DFT results

K2NiF4-type Rb2MgF4, +3% strain along [100], no Poisson relaxation / AM05 / E(ε) − E(0) 2.615 meV atom⁻¹ / axial stress under uniaxial loading (tensile positive) 2.005 GPa
Ti3MoRu2 in P4/mmm, in the Zr3MoRu2 lattice / r²SCAN / mean nearest-neighbour distance 2.833 Å / average Ti-site bond length (8 nearest neighbors) 2.846 Å
Mg2Ge (magnesium germanide) in P-62m / PBEsol / vt (polycrystal) 3.148 km s⁻¹ / Debye temperature (elastic) 384.7 K [experiment: Mg2Ge (Fm-3m): Debye temperature = 488 K]
NaC2O2 in C2/m / TASK / effective mass of electrons 3.17 m_e
Li2Ca2AsP in P-4m2 / r2SCAN+D3(BJ) (remark: doubtful) / effective mass of electrons 0.62 m_e
chalcopyrite-type LiPN2 / PBEsol (remark: without LO-TO splitting) / top zone-centre optical mode 1037 cm⁻¹
Sn3SSe2Te3 in P3m1, in the Pt3SSe2Te3 lattice / rVV10 / mean nearest-neighbour distance 2.775 Å / average Sn-site bond length (6 nearest neighbors) 2.806 Å
KLaO2 in R-3m, 2.5 GPa / PET-MAD-S 1.6 (machine-learned potential) / lattice thermal conductivity at 300 K, averaged over x, y and z 6.316 W m⁻¹ K⁻¹ / κph(300 K) perpendicular to the c axis 7.754 W m⁻¹ K⁻¹ / c-axis component of the lattice thermal conductivity tensor at 300 K 3.440 W m⁻¹ K⁻¹ / isotropic average of the lattice thermal conductivity tensor at 300 K in the absence of isotopic disorder 6.341 W m⁻¹ K⁻¹